CaGa4O7 in C2/c, Ru substituting for Ga (site 2 of 2), 1 in 16 by DFT-PBEsol => substitution energy 5.4 eV
SrPd<sub>5</sub>Bi<sub>2</sub>, (001) slab, about 12 Å thick (on the ordered crystal's own axes), with Pb for the outermost Bi by DFT (r2SCAN) => calculated band gap 0.0 eV
Ta<sub>6</sub>VRu in I4/mmm, #139, Mo-for-vanadium substitution, 1 in 4 by PET-OMat-S (machine-learned potential) => substitution energy -0.5 eV
NbPt<sub>3</sub>Al<sub>2</sub> (101) in P4/mmm, #123, 5.5 Å film by DFT (r2SCAN) => work function 4.5 eV
Cu<sub>2</sub>HfSe<sub>3</sub> in P2<sub>1</sub>/m, #11, neutral Cu monovacancy (9-fold site), 24-atom cell, from the pure elements by r2SCAN+D3(BJ)-ATM => formation energy 0.0 eV
ZnN<sub>2</sub>H<sub>4</sub>Te in P2<sub>1</sub>, #4, neutral H monovacancy (site 3 of 4), 32-atom cell, from the pure elements by DFT (LDA) (remark: doubtful: it includes the strain energy of another functional's geometry) => formation energy 2.3 eV
Zr<sub>2</sub>ZnIn (100) in I4/mmm, #139, 10.8 Å film by DFT-PBEsol => density of states within about 0.2 eV of the Fermi level 1.022 states/eV per atom
MgHgZnS<sub>3</sub> (010) in Imm2, #44, 8.0 Å film by DFT-PBEsol => electron affinity 4.2 eV